Simulation summary

α-cristobalite SiO2(101) with 4.9 single silanols per nm², band of the O-H stretch of OH bonded to Si and Sn (one mode per cell) at the reacting site before the step Sn-O-H* + HfCl4 → Sn-O-HfCl3* + HCl (earlier: SnCl4 binds at O-H and loses Cl as HCl, then H2O replaces the grafted group's Cl with OH, releasing HCl (three times)), 1.6 nm² cell
functional: PBEsol
remark: not checked against measurements; rough, from few k-points
sum of the two in-plane components of the infrared intensity per cell: 160 km/mol